Calculated properties

## BaSb2SnZn [Cc, no. 9], Se substituting for Sb (8-fold site), 1-in-12 replacement
MACE-MPA-0 (machine-learned potential) results
substitution energy E_sub: -0.88 eV

## CoNi3Cu2Al6 [Amm2], Ga substituting for Al (next to 6 Al, 2 Cu and 6 Ni), 1 in 12
DFT (PBEsol) results
substitution energy E_sub: 0.48 eV

## HfTi2Te6 [P-31c]
r²SCAN+D3(BJ) results
average volume per atom: 28.2 Å³/atom

## HfTi2Si3 [C2]
LAK results
remark: doubtful: it includes the strain energy of another functional's geometry
formation energy from the elements: -0.71 eV/atom

## Au3InSc4 [R-3m, no. 166]
DFT (PBEsol) results
incompressibility: 105 GPa

## OSb2Sr2Zn2 [P6_3/mmc, no. 194], B substituting for Zn, 1-in-12 replacement
HSE06 hybrid DFT results
calculated energy of the lowest unoccupied state relative to the highest occupied state: 0.000 eV
net μ_spin per cell: 0.999 Bohr magnetons
maximum atom-resolved spin moment: 0.077 Bohr magnetons

## D022 Al3Ti [I4/mmm, no. 139], Pb substituting for Al (site 1 of 2), 1-in-27 replacement
r2SCAN meta-GGA results
D(E) averaged from about 0.4 eV below to about 0.4 eV above EF: 0.402 states/eV per atom

## CsF4H4MnO2 [C2/c, no. 15], neutral vacant F site (site 2 of 2), 24 atoms per supercell
DFT (PBEsol) results
average outward displacement of the defect's nearest neighbors: 0.037 Å
largest displacement of a host atom: 1.107 Å

## Au4Cu5Ni [P4/mmm, no. 123]
EAM (force field) results
average volume per atom: 13.9 Å³/atom

## AsTa3 [I-4, no. 82]
r2SCAN meta-GGA results
D(E) averaged from about 0.4 eV below to about 0.4 eV above EF: 0.543 states/eV per atom

## Nb2P3Ta [Cm, no. 8], neutral Nb-on-Ta antisite defect (site 2 of 2), 48 atoms per supercell
r2SCAN meta-GGA results
average outward displacement of the defect's nearest neighbors: 0.003 Å
largest displacement of a host atom: 0.006 Å

## La5Pb3Se [P63/mcm], neutral Xe interstitial, 36-atom cell, from the pure elements
r2SCAN meta-GGA results
ΔEf: 4.50 eV

## Al4NiPtRu2 [P4/mmm, no. 123], (110) facet, 8.5 Å thick film
HSE06 hybrid DFT results
calculated energy gap: 0.00 eV

## Co8NbZr3 [R3m, no. 160]
HSE12 results
remark: doubtful: this method may have relaxed the cell to another structure than the given one
D(E) averaged from about 0.4 eV below to about 0.4 eV above EF: 0.678 states/eV per atom

## Cu2SbPS6 [Cm]
DFT (PBEsol) results
average volume per atom: 22.2 Å³/atom

## CaLa3Se4 [Cmmm, no. 65], neutral vacant La site (site 2 of 2), 32-atom cell, μi = μi(pure element)
HSE06 hybrid DFT results
remark: doubtful: it includes the strain energy of another functional's geometry
ΔEf: 1.97 eV

## Mg2GeO4 [Pbam], (010) surface, 4.5 Å film
HSE06 hybrid DFT results
calculated direct band gap: 4.542 eV
lab value: Mg2GeO4 (spinel, Fd-3m): optical gap 5.1 eV (film, spectroscopic ellipsometry)

## F4La3NdS4 [I4mm, no. 107]
HSE12s results
remark: doubtful: it includes the strain energy of another functional's geometry
mixing enthalpy with respect to P4/nmm NdSF and P4/nmm LaSF: 3.288 meV atom⁻¹

## AgAl6Cu2Ni [Cm, no. 8], neutral Ag-on-Al antisite defect (site 3 of 6), 30-atom cell, μi = μi(pure element)
DFT (PBEsol) results
ΔEf: 0.10 eV

## Au3Pd4Sn [I4/mmm, no. 139], (100) facet, 10.4 Å thick film
r²SCAN+D3(BJ) results
D(E) averaged from about 0.2 eV below to about 0.2 eV above EF: 0.303 states/eV per atom

## GeMn3 [P6_3/mmc, no. 194]
r2SCAN meta-GGA results
D(E) averaged from about 0.2 eV below to about 0.2 eV above EF: 0.720 states/eV per atom
spin polarization P close to the Fermi level: -27.53 %
maximum atom-resolved spin moment: 3.570 Bohr magnetons
lab value: ordered moment 2 μB (hexagonal, for Mn, neutron diffraction)

## A15 AlMo3, Bi substituting for Mo, with 16.7% bismuth
OFR2 results
D(E) averaged from about 0.4 eV below to about 0.4 eV above EF: 0.780 states/eV per atom

## AsKLi2 [Pmmn, no. 59], (100) facet, 8.9 Å thick film
r2SCAN meta-GGA results
ionization potential (IP): 3.58 eV

## Hf2Ag7Au [Amm2]
SOGGA results
calculated energy gap: 0.00 eV